Calculated properties

We ran r2SCAN with semicore states on an In atom (bonded to 6 O at 2.10 to 2.26 Å) in amorphous InGaZnO4 (cooled at 3 K/ps) (defect-free, quenched sample 1) (remark: such values missed their lab check, which had only other elements; a learned potential made the glass) and found that its C_Q(¹¹⁵In) is -81 MHz.
When an In atom (bonded to 5 O; to 6 O without the defect; 2.45 Å from the defect) at an O vacancy (charge +2; the missing O was bonded to 2 In and 2 Ga; nearest metals Ga at 2.2 Å, In at 2.3 Å, In at 2.5 Å, Ga at 2.8 Å and Zn at 3.3 Å) in amorphous indium gallium zinc oxide with an atomic ratio of In:Ga:Zn = 4:1:1 is calculated with HSE06 on r2SCAN geometries (remark: such values missed their lab check, which had only other elements; a learned potential made the glass; includes a lasting rearrangement of the glass), the C_Q(¹¹⁵In) is 247 MHz.